{"formula": "hafnium zirconate (HfZrO4)", "sg": "P21", "case": "H atom occupying an O lattice site, an ordered alloy, on the 2a site with 2 Zr + 1 Hf + 1 O neighbours at a mean 2.21 Å", "xc": "DFT-HSE06", "remark": "this charge state isn't settled", "nearest-neighbour H–Zr distance, charge state -2 [Å]": 1.99, "H displacement from the ideal lattice site, charge state -2 [Å]": 0.48, "nearest-neighbour H–Zr distance, charge state -3 [Å]": 1.89, "H displacement from the ideal lattice site, charge state -3 [Å]": 0.75}